Simulation summary

[rev-vdW-DF2] solid Cd2(C12H28NP2Se2)2(Me)2 (C12H28NP2Se2 has SMILES CC(C)P(=[Se])(N=P([Se-])(C(C)C)C(C)C)C(C)C), molecular solid, space group: P-1, formula units per primitive cell: 1: average length of the Cd–Se bonds = 2.801 Å, average length of the Cd–C bonds = 2.191 Å, shortest C···H contact between neighbouring molecules = 2.74 Å, shortest intermolecular H···H distance = 2.23 Å, shortest intermolecular C···C distance = 3.57 Å